Calculated properties

Crystal; Space group; Case; Functional; Result
Ba2MgAu; -; (110) film, about 8 Å thick (on the ordered crystal's own axes); MGGAC; work function 2.33 eV
Ti₅WRu₆; -; thin film exposing the (001) face, approximately 13 Å thick, {110} in cubic notation; r²SCAN; work function 4.58 eV
HfGe(0 0 1); Fm3̄m, no. 225; 21.5-Å-thick slab; r²SCAN; density of states within about 0.2 eV of the Fermi level 0.183 states/eV per atom
LaCoBC; Cc, no. 9; -; PBEsol+DMFT; calculated band gap 0.00 eV